DFT results

[r2SCAN+U with independent particles and HSE06's gap, at long wavelengths] double perovskite Ba2MnWO6, gap: HSE06, wavelength: 589, thickness: 500: zero-frequency IPA refractive index n(0) = 2.13, independent-particle birefringence Δn in the long-wavelength limit = 0.000